Computed values

ωB97M-V//ωB97X-D3(BJ) predicts that the gas-phase dissociation TaMeCl3⁺ → TaCl3 + CH3⁺ (remark: not checked against measurements; a ground state's spin is unsure; spin-contaminated) has a dissociation energy at 0 K of 5.64 eV. DFT (LDA) gives La- and F-doped o-HfO₂ (Pca2₁), La on 3.12% of cation sites and F on 1.56% of anion sites (unstressed, a single quasi-random Hf₃₁LaO₆₃F supercell, uniform P reversal in which polar and spacer layers trade places) (remark: the same calculation in r2SCAN+rVV10 missed its lab check; real films switch at far lower fields) a forward-switching intrinsic E_c, from the steepest gradient of the energy–polarization path of 20.5 MV/cm and an intrinsic E_c from the steepest slope of the path (backward) of 19.0 MV/cm. HSE06 (relaxed in HSE06) gives interstitial H in non-crystalline In-Zn oxide of metal ratio In:Zn = 1:1 (162-atom cell, configuration 5) (remark: a learned potential made the glass; not checked against measurements; the RPA puts such levels lower in energy) an E_CBM − ε(+1/-1) for the lowest-energy site at each q (hydride only at q = -1) of -1.05 eV and a depth of the thermodynamic transition level ε(+1/-1) below the CBM, using the most stable site for each charge of -0.87 eV. PBE0-D3(BJ) gives the gas-phase reaction SnH3(NMe2) → SnH2 + HNMe2 an imaginary frequency of the transition state (absolute value) of 1325 1/cm, a Sn···H separation in the TS structure for the bond undergoing scission of 1.774 angstrom, a Sn···N separation in the TS structure for the bond undergoing scission of 2.168 angstrom and a d_TS(N-H), forming bond of 1.635 angstrom.